Computed values

Crystal & experiment & Functional & Remark & Result \\
\hline
AgW–HfSiO$_4$ interface & - & r2SCAN with HSE06 band edges & a learned potential made the glass; doubtful & p-type barrier height 4.572 eV \\
PtSn on GaN(0001) & - & DFT-r2SCAN & - & interfacial energy γ 1.75 J m⁻² \\
Si(110)/SiGe(110) interface, fit 2 & - & r2SCAN+rVV10 & - & work of separation 2.65 J m⁻²; shortest interatomic distance across the interface 2.37 Å; interfacial dipole 0.09 eV \\
Rh(111)/YVO$_4$(110) interface & - & r2SCAN+rVV10 & - & interfacial spacing d 1.80 Å \\
CuAlTe$_2$(110)/InGaAs$_2$(100) [zincblende (110)] stack & - & r2SCAN+rVV10 with HSE06 band edges & not checked against measurements & valence band offset (CuAlTe$_2$ relative to InGaAs$_2$) -0.15 eV; conduction band offset (CuAlTe$_2$ relative to InGaAs$_2$) 1.41 eV \\
AlN(10-10)/HfN(100) interface & - & r2SCAN+rVV10 & an idealized interface; this method failed its lab check & relaxed-ion inverse interface capacitance -1.2 m²/F; extra SiO₂-equivalent thickness with electronic and lattice screening -0.4 Å \\
ZnGeP$_2$(100)/cubic ZnS(100) stack, fit 2 & - & r2SCAN+rVV10 & not checked against measurements & valence band offset (ZnGeP$_2$ relative to ZnS) 0.62 eV; conduction band offset (ZnGeP$_2$ relative to ZnS) -0.68 eV \\
SrN$_2$O$_6$(100)/Ba$_4$Sb$_2$O(001) stack & - & r2SCAN+rVV10 with HSE06 band edges & - & valence band offset (SrN$_2$O$_6$ relative to Ba$_4$Sb$_2$O) -4.70 eV; conduction band offset (SrN$_2$O$_6$ relative to Ba$_4$Sb$_2$O) 0.12 eV \\
HfOs/3C-SiC(100) metal-semiconductor junction & - & DFT-r2SCAN & - & interfacial energy γ 1.76 J m⁻² \\
Cu$_3$TaSe$_4$(110)/ScVO$_4$(101) stack & - & r2SCAN+rVV10 with HSE06 band edges & - & valence band offset (Cu$_3$TaSe$_4$ relative to ScVO$_4$) 2.75 eV; conduction band offset (Cu$_3$TaSe$_4$ relative to ScVO$_4$) 1.00 eV \\
MgGeP$_2$(110)/AlP(110) stack & - & r2SCAN+rVV10 with HSE06 band edges & not checked against measurements & valence band offset (MgGeP$_2$ relative to AlP) 0.26 eV; conduction band offset (MgGeP$_2$ relative to AlP) 0.08 eV \\
Ag(001)/LaScO$_3$(001) interface & - & r2SCAN+rVV10 & - & interfacial spacing d 2.33 Å \\
monolayer WTe$_2$ stacked on monolayer PtTeSe & - & r2SCAN+rVV10 with HSE06 band edges & - & conduction band offset (WTe$_2$ relative to PtTeSe) 0.673 eV \\
interface of AgTa$_{0.25}$Nb$_{0.75}$O$_3$ with SrSnO$_3$ on a (001) AgTa$_{0.25}$Nb$_{0.75}$O$_3$ substrate & - & a dielectric-dependent hybrid + SOC & this method failed a lab check: barrier for electrons & conduction band offset (SrSnO$_3$ relative to AgTa$_{0.25}$Nb$_{0.75}$O$_3$) 0.786 eV \\
Ta$_2$Te$_3$(20-1)/Ta$_2$C(10-10) interface & - & r2SCAN+rVV10 & - & work of separation 1.75 J m⁻²; shortest interatomic distance across the interface 2.71 Å; contact potential difference Φ(Ta$_2$Te$_3$) − Φ(Ta$_2$C) 0.98 eV \\
WB$_2$(0001)/cubic C(100) interface & - & r2SCAN+rVV10 & this method failed a lab check: work of separation & work of separation 5.11 J m⁻² \\
Fe(110)/rutile-type TiO$_2$(101) interface & - & r2SCAN+rVV10 with HSE06 band edges & - & n-type barrier height 0.60 eV \\
interface of In$_{0.1875}$Ga$_{0.8125}$As with In$_{0.4375}$Ga$_{0.5625}$P on a (001) GaAs substrate & - & HSE06 + SOC & - & conduction band offset (In$_{0.4375}$Ga$_{0.5625}$P relative to In$_{0.1875}$Ga$_{0.8125}$As) 0.380 eV; valence band offset (In$_{0.1875}$Ga$_{0.8125}$As relative to In$_{0.4375}$Ga$_{0.5625}$P) 0.540 eV; calculated band gap E$_g$ of In$_{0.1875}$Ga$_{0.8125}$As 1.035 eV; calculated band gap E$_g$ of In$_{0.4375}$Ga$_{0.5625}$P 1.955 eV \\
Cu(001) on La-ended La2SiO5(010) (X1 oxyorthosilicate structure) & - & r2SCAN+rVV10 & this method failed a lab check: a work of adhesion's change between two substrates & work of separation 0.90 J m⁻²; work of adhesion (capped at twice the metal surface energy) 0.90 J m⁻²; Young–Dupré contact angle 124 degrees \\
crystalline VC–ZrO$_2$ interface, with 7 interfacial O atoms per nm² & - & r2SCAN with HSE06 band edges & a learned potential made the glass; doubtful & p-type barrier height 3.646 eV \\
InGaP$_2$(100) [zincblende (110)]/TiS$_3$(001) interface & - & r2SCAN+rVV10 & - & work of separation 0.29 J m⁻²; shortest interatomic distance across the interface 3.15 Å; interfacial dipole 0.12 eV \\
VIr$_3$/6H-SiC(0001) metal-semiconductor junction & - & DFT-r2SCAN & - & interfacial energy γ 1.06 J m⁻² \\
cubic CdS(110)/InGaP$_2$(100) [zincblende (110)] interface & - & r2SCAN+rVV10 & - & work of separation 1.50 J m⁻²; shortest interatomic distance across the interface 2.35 Å; interfacial dipole -0.12 eV \\
Te(10-10)/InGaSb$_2$(001) [zincblende (100)] stack & - & r2SCAN+rVV10 with HSE06 band edges & - & valence band offset (Te relative to InGaSb$_2$) -0.14 eV; conduction band offset (Te relative to InGaSb$_2$) 0.15 eV \\
AlN(10-10)/ZnO(10-10) interface & - & r2SCAN+rVV10 & - & work of separation 3.75 J m⁻²; shortest interatomic distance across the interface 1.83 Å; interfacial dipole 0.03 eV \\
largely disordered Mg on amorphous ZrO2 with 4.5 O/nm² between them & - & DFT-r2SCAN & a learned potential made the glass; this method failed its lab check & effective metal work function 3.323 eV \\
film of TiO$_2$ on GaN & the interface of GaN with TiO2: conduction band offset 0.34 eV (GaN's edge is the higher, oxidised Ti film, XPS) & r2SCAN with hybrid band edges & a learned potential made the glass; this method failed a lab check: barrier for electrons & ΔE$_c$ (TiO$_2$ relative to GaN) 0.583 eV \\
PrMg(100)/Ca$_2$SiO$_4$(100) interface & - & r2SCAN+rVV10 & this method failed a lab check: work of separation & work of separation 1.07 J m⁻² \\
Pb(111)/PtSi(011) interface & - & r2SCAN+rVV10 & - & work of separation 1.32 J m⁻²; work of adhesion (capped at twice the metal surface energy) 0.93 J m⁻²; Young–Dupré contact angle 0 degrees; interfacial spacing d 2.14 Å \\
CaTe(100)/ferroelectric orthorhombic ZrO$_2$(100) stack & - & r2SCAN+rVV10 with HSE06 band edges & - & valence band offset (CaTe relative to ZrO$_2$) 3.43 eV; conduction band offset (CaTe relative to ZrO$_2$) -0.05 eV \\
HfSi$_2$/O-terminated diamond(100) metal-semiconductor junction & - & r2SCAN with HSE06 band edges & this method failed its lab check & n-type barrier height 2.78 eV; p-type barrier height 2.52 eV \\
ScAl$_3$C$_3$(0001)/Ta$_2$O$_5$(100) stack & - & r2SCAN+rVV10 with HSE06 band edges & - & valence band offset (ScAl$_3$C$_3$ relative to Ta$_2$O$_5$) 4.80 eV; conduction band offset (ScAl$_3$C$_3$ relative to Ta$_2$O$_5$) 0.84 eV \\